Compound  System  Theory  Remark  Unpaired electrons (charge 0)  Unpaired electrons (charge -1)  Unpaired electrons (charge -2)  Local moment on the Mg atom (charge -1, in its PAW sphere) [μB]
beta-silicon nitride  substitutional Mg on the Si site (Mg_Si)  DFT (r2SCAN)  the spin is unsure  2  1  0.0  0.00